Calculated properties

## [Mo(C3H2O4)(H2O)4]⁺ cation in water, octahedral, quartet, ligand bound by 2 carboxyl O; ligand, in any protonation state: malonate
B3LYP-D4/C-PCM with no outer waters results
length of the bond between Mo and the carboxyl O of the ligand: 2.046 Å
shortest Mo–OH2 bond length: 2.159 Å
maximum Mo–O(water) bond length: 2.186 Å